First-principles data

HISS run on Ba6Au2Al (Fmmm), (100) slab, 8.5 Å thick layer finished: work function Φ = 2.49 eV
DFT (r2SCAN) run on KHBr2 (P63/mmc), (11-20) slab, 5.1 Å thick layer finished: surface formation energy = 0.11 J m-2